Simulation summary

tetragonal SrTiO3 (I4/mcm), Mn on Ti's site, charge -1, spin 2, about C1 symmetry; PBEsol on HSE06 geometries (remark: some of the distortion may be the host's own); net unpaired spin on all manganese atoms combined 3.44 electrons; net unpaired spin on all oxygen atoms combined 0.35 electrons; net unpaired spin on all strontium atoms combined 0.01 electrons; net unpaired spin on all titanium atoms combined 0.20 electrons